crystal; symmetry; system; theory; remark; result; measured
3C-SiC; F-43m; +4.5% biaxial strain in the (110) plane; RPBE; -; "mh* (harmonic average over directions) 0.487 m0; elastic strain energy 65.39 meV per atom; average in-plane stress (σxx + σyy)/2 (tensile > 0) 20.27 GPa"; unstrained SiC (3C, F-43m): hole mass = 0.45 m_e
CsAu; Pm-3m; -3.6% uniaxial strain along [001]; r2SCAN; -; mh* (harmonic average over directions) 0.174 m0; -
Nb2Fe2SbAs; P-4m2; -; LDA; -; "mh* (harmonic average over directions) 0.983 m0; energy relative to the composition-weighted average of NbFeSb and NbFeAs in their F-43m forms 33.86 meV per atom"; -
NaNGeO; R3m; -; MS2; -; mh* (harmonic average over directions) 1.378 m0; -
BN; F-43m; +2.4% uniaxial strain along [110], other dimensions held; TPSS; -; "mh* (harmonic average over directions) 0.573 m0; elastic strain energy 9.069 meV per atom; uniaxial normal stress (compression negative) 20.41 GPa"; -
sphalerite-type CdTe; -; +1.2% biaxial strain in the (001) plane; PBEsol; -; "mh* (harmonic average over directions) 0.128 m0; isotropic shear modulus μ (Hill approximation) 14.10 GPa; E_Hill 37.85 GPa; elastic strain energy 1.110 meV per atom; average in-plane stress (σxx + σyy)/2 (tensile > 0) 0.464 GPa"; "unstrained CdTe (F-43m): shear modulus = 14.2 GPa; unstrained CdTe (zincblende, F-43m): hole mass = 0.63 m_e (300 K), Young's modulus = 37 GPa"
cristobalite-type BPO₄; I-4; +1% biaxial strain in the (100) plane; GLLB-SC; doubtful; mh* (harmonic average over directions) 4.787 m0; -
CaAlSiH; P3m1; -3% biaxial strain in the (0001) plane; revPBE+D3(BJ); -; "mh* (harmonic average over directions) 0.293 m0; elastic strain energy 19.25 meV per atom; average in-plane stress (σxx + σyy)/2 (tensile > 0) -6.567 GPa"; -
rock-salt SrS; Fm-3m; +1.5% shear strain between [001] and [110]; PBE+D3; -; "mh* (harmonic average over directions) 0.525 m0; elastic strain energy 0.473 meV per atom; shear stress τ 0.372 GPa"; -
Na₂HgO₂; I4/mmm; -; PBE; doubtful; mh* (harmonic average over directions) 1.928 m0; -
tetragonal perovskite PbTiO₃; -; at 10 GPa; WC; -; mh* (harmonic average over directions) 0.413 m0; -
rock-salt MgO; -; -3.6% biaxial strain in the (111) plane, other dimensions held; LAK; -; "mh* (harmonic average over directions) 0.919 m0; elastic strain energy 36.97 meV per atom; average in-plane stress (σxx + σyy)/2 (tensile > 0) -19.37 GPa"; -
InAlN2; R3m; -; LDA; -; mh* (harmonic average over directions) 0.358 m0; -
PbHCl; P4/nmm; -; PBEsol; -; "mh* (harmonic average over directions) 0.370 m0; isotropic shear modulus μ (Hill approximation) 22.21 GPa; E_Hill 57.68 GPa; C11 83.32 GPa; C12 41.33 GPa"; -
2H-SnS₂; -; +0.75% biaxial strain in the (0001) plane; LDA; -; "mh* (harmonic average over directions) 0.581 m0; elastic strain energy 1.134 meV per atom; average in-plane stress (σxx + σyy)/2 (tensile > 0) 1.107 GPa"; -
KRhO₂; R-3m; -; PBE; doubtful; mh* (harmonic average over directions) 9.065 m0; -
YPS4; I-4; on the lattice of InPS4; r2SCAN; -; mh* (harmonic average over directions) 1.588 m0; -
ordered Mg₀.₅Zn₀.₅Se; R-3m; +2.25% shear strain between [11-20] and [0001]; r2SCAN; doubtful; mh* (harmonic average over directions) 0.543 m0; -
ZnTe; F-43m; +0.5% biaxial strain in the (001) plane; WC; -; mh* (harmonic average over directions) 0.176 m0; unstrained ZnTe (zincblende, F-43m): hole mass = 0.65 m_e (300 K)
TiSnS₄; I-4; on the lattice of ZrSnS4; PBEsol; -; mh* (harmonic average over directions) 1.004 m0; -
O3-NaCoO2; R-3m; +0.5% biaxial strain in the (0001) plane; LDA (VWN); doubtful; mh* (harmonic average over directions) 3.494 m0; -
SrMg₂N₂; P-3m1; +1.6% biaxial strain in the (0001) plane, other dimensions held; PBEsol; -; "mh* (harmonic average over directions) 0.405 m0; elastic strain energy 5.246 meV per atom; average in-plane stress (σxx + σyy)/2 (tensile > 0) 3.650 GPa"; -
LiI; Fm-3m; -1.5% biaxial strain in the (001) plane; LDA; -; "mh* (harmonic average over directions) 0.603 m0; elastic strain energy 2.105 meV per atom; average in-plane stress (σxx + σyy)/2 (tensile > 0) -0.918 GPa"; -
zinc-blende AlAs; F-43m; +2% biaxial strain in the (111) plane; MS2; -; "mh* (harmonic average over directions) 0.278 m0; elastic strain energy 9.591 meV per atom; average in-plane stress (σxx + σyy)/2 (tensile > 0) 3.258 GPa"; -